Computed values

Task: estimate the r²SCAN result for PbLa2S4 [I-42d].
Answer: E$_{form}$ -1.97 eV/atom

Task: estimate the r2SCAN+U result for orthorhombic Sr$_7$Co$_2$O$_{10}$ [Imm2, #44].
Answer: E$_{form}$ -2.57 eV/atom

Task: estimate the r2SCAN+rVV10 result for Sr2BiH [P4/mmm].
Answer: cell volume per atom 30.9 Å³/atom

Q: What does a fit to the RPA's screening (on r2SCAN's bands) give for Rb3KNa2P2 [P3m1]?
A: The screening parameter is 1.05 Å⁻¹.